{"compound": "Pca2_1 HfO₂ (101) slab in vacuum (8 cation layers)", "system": "polar along c, each face carrying 1 × 2 F in place of 1 O per 36 Å²", "method": "r2SCAN+rVV10", "remark": "not checked against measurements; the bare film is only metastable; it may have no barrier to the lower form; only metastable", "change in ionisation energy from the bare film (from the bulk band edge, mean of both faces) [eV]": 1.84}